{"formula": "amorphous InGaZnO4 of low density (5.53 g/cm³)", "case": "Ga atom (bonded to 3 O and 1 H; to 4 O without the defect; 1.72 Å from the defect) at an O vacancy holding one H (charge +1; as H on metal; the missing O was bonded to 1 In and 2 Ga; nearest metals Ga at 1.8 Å, Ga at 1.8 Å, In at 2.2 Å, Zn at 3.4 Å and In at 3.4 Å)", "xc": "r2SCAN", "remark": "not checked against measurements; a learned potential made the glass; without the cell's charged background, about 0.2 eV higher per unit of positive charge; with the core hole its sign may differ", "initial-state chemical shift of the Ga 1s binding energy from its mean in the defect-free film [eV]": 0.40, "Ga 1s binding energy shift without final-state effects, relative to the same atom in the absence of the defect [eV]": 0.77}